LDA gives polar orthorhombic (Pca21) Hf0.5Zr0.5O2 with Er on 6.25% of the cation sites and compensating vacancies on 1.56% of the O sites (stress-free, one quasi-random Hf15Zr15Er2O63 cell) (remark: not checked against measurements) a bulk modulus (Voigt–Reuss–Hill average) of 226 GPa and a shear modulus G (VRH) of 106 GPa.

r2SCAN gives polar orthorhombic (Pca21) Hf0.5Zr0.5O2 with La on 6.25% of the cation sites, Al on 6.25% of the cation sites and compensating vacancies on 3.12% of the O sites (stress-free, one quasi-random Hf14Zr14La2Al2O62 cell) (remark: not checked against measurements; the polar phase is strongly distorted) a bulk modulus (Voigt–Reuss–Hill average) of 181 GPa and a shear modulus G (VRH) of 72 GPa.

LDA predicts that polar orthorhombic (Pca21) ZrO2 with Y on 6.25% of the cation sites, Ce on 3.12% of the cation sites and compensating vacancies on 1.56% of the O sites (stress-free, one quasi-random Zr29Y2CeO63 cell) (remark: not checked against measurements) has a bulk modulus (Voigt–Reuss–Hill average) of 221 GPa and a shear modulus G (VRH) of 98 GPa.

LDA predicts that Hf0.5Zr0.5O2 in the polar orthorhombic Pca2_1 structure with Mo replacing 12.5% of the cations and 6.25% of the cation sites left empty for charge compensation (fully relaxed Zr14Hf12Mo4O64 supercell, one special quasi-random structure) (remark: not checked against measurements; uncertain, as one strain is very soft) has a bulk modulus (Voigt–Reuss–Hill average) of 121 GPa and a shear modulus G (VRH) of 81 GPa.

r²SCAN+rVV10 predicts that Hf0.5Zr0.5O2 in the monoclinic P21/c phase with cation-site fractions of 6.25% Gd and 6.25% Sc and a compensating O-site vacancy fraction of 3.12% (fully relaxed Hf14Zr14Gd2Sc2O62 supercell, one special quasi-random structure) (remark: not checked against measurements) has a bulk modulus (Voigt–Reuss–Hill average) of 200 GPa and a shear modulus G (VRH) of 88 GPa.

HSE06 gives Fe-doped polar orthorhombic ZrO2 (Pca2₁) with Fe on 12.5% of cation sites and charge-compensating vacancies on 3.12% of O sites (fully relaxed Zr28Fe4O62 supercell, one special quasi-random structure) (remark: not checked against measurements; the polar phase is strongly distorted) a bulk modulus (Voigt–Reuss–Hill average) of 179 GPa and a shear modulus G (VRH) of 81 GPa.

LDA predicts that Lu-doped polar orthorhombic Hf0.5Zr0.5O2 (Pca2₁) with Lu on 12.5% of cation sites and charge-compensating vacancies on 3.12% of O sites (fully relaxed Hf14Zr14Lu4O62 supercell, one special quasi-random structure) (remark: not checked against measurements) has a bulk modulus (Voigt–Reuss–Hill average) of 225 GPa and a shear modulus G (VRH) of 91 GPa.

r2SCAN predicts that the polar Pca2₁ phase of ZrO2 with 6.25 cat.% Ce (fully relaxed Zr30Ce2O64 supercell, one special quasi-random structure) (remark: not checked against measurements) has a bulk modulus (Voigt–Reuss–Hill average) of 202 GPa and a shear modulus G (VRH) of 102 GPa.